Calculated properties

compound  case  functional  remark  diffusion activation energy [eV]
one additional C atom incorporated in an amorphous TiN matrix  in a single cell, at the maximum saddle of the easiest endless path, nearby N 1.44, Ti 2.00, Ti 2.08, Ti 2.24, Ti 2.26, Ti 2.35 Å, excluding zero-point vibrations  DFT-r2SCAN  not checked against measurements; a site's energy may be too low, if the glass itself settled; a most stable site has a host atom moved to another place, and a lower one may have been missed; for H in metallic glasses such barriers are mostly above the measured ones; a learned potential made the glass  3.93